Simulation summary

According to r²SCAN+rVV10, the reaction Si-C + HBr → Si-Br + H-C of one molecule with one Si-C bond in Si28B24N54C8H10 model of amorphous SiBCN with 8 at.% hydrogen (once the molecule has reacted with one 1.96 Å bond taken as typical, where the attacked silicon was bonded to 3 N and 1 C and the departing carbon to 1 B and 3 Si, making angles of 80°, 108° and 134° with the bond) (remark: the glass is a bond-switching model; other bonds change too; the molecule splits at another bond first) has a q_Bader(attacked Si) of 2.98 e, a Bader charge q(C) of the leaving atom of -2.04 e, a Bader charge on the Br atom of the molecule of -0.68 e and a q_Bader(transferred H) of -0.01 e.
At the r²SCAN+rVV10 level, the reaction Si-H + NH3 → Si-NH2 + H2 of one molecule with one Si-H bond in hydrogenated amorphous silicon carbonitride (SiCN:H) with 39% H (modelled as Si36N22C28H54) (at one 1.49 Å bond picked for a low transition state, with the attacked Si bonded to 1 H, 1 N and 2 C, and the leaving H to 1 Si, at the transition state) (remark: the glass is a bond-switching model; the highest of 2 saddles) shows a q_Bader(attacked Si) of 2.86 e, a Bader charge q(H) of the leaving atom of -0.66 e, a Bader charge on the N atom of the molecule of -1.42 e and a q_Bader(transferred H) of 0.48 e.
At the r²SCAN+rVV10 level, the reaction Si-O + HCl → Si-Cl + H-O of one molecule with one Si-O bond in methyl-terminated OSG (SiCOH) with Me/Si ≈ 0.67 (Si27C18O45H54 cell) (one 1.63 Å bond in a 140° Si–O–Si bridge, selected for low TS energy, attack at the Si center bearing 3 O and 1 C, leaving O shared by 2 Si, evaluated with the still intact molecule next to the bond) (remark: the glass is a bond-switching model) shows a q_Bader(attacked Si) of 3.15 e, a Bader charge q(O) of the leaving atom of -1.64 e, a Bader charge on the Cl atom of the molecule of -0.37 e and a q_Bader(transferred H) of 0.35 e.